Computed values

mBEEF run on orthorhombic TaRuN₂ in Pmma finished: density of states N(E) averaged over approximately E_F ± 0.2 eV = 0.469 states/eV per atom
r²SCAN run on Be2ZnHgS4 in P-42m, +1% biaxial strain in the (001) plane finished: unit-cell parameter a = 5.249 Å, c-axis lattice parameter = 5.340 Å, mass per unit volume = 4.652 g/cm³, ⟨d_NN⟩ = 2.231 Å, minimum first-shell coordination distance d_min of Zn = 2.351 Å, maximum first-shell bond length around zinc = 2.351 Å
HSE06 run on triclinic BaAu₂SiTe₃Se in P1, uniaxial [100] strain of +0.8% finished: cell volume per atom = 32.9 A^3/atom
GGA-PBEsol run on triclinic Sc₄La₃BiO₁₂ in P1 finished: cell volume per atom = 13.2 A^3/atom
LDA run on Ruddlesden-Popper barium orthostannate, +4.5% [001]/[100] shear strain (remark: without LO-TO splitting) finished: highest phonon wavenumber at q = 0 (without LO–TO splitting) = 646 cm-1
GFN1-xTB (tight binding) run on hexagonal indium phosphide in P6₃/mmc, under 2 GPa finished: wavenumber of the lowest-lying optical phonon at the Brillouin zone centre (negative if imaginary) = 102.4 cm-1
GGA-PBEsol run on orthorhombic IrPtAl₂ in Cmme, keeping the IrCuAl₂ lattice finished: electron-phonon interaction constant lambda = 0.344, conduction-electron mean free path at 300 K = 7.700 nm
HISS run on Ru2Cu in I4/mmm, on the lattice of Ru2Pt finished: calculated E_g = 0.00 eV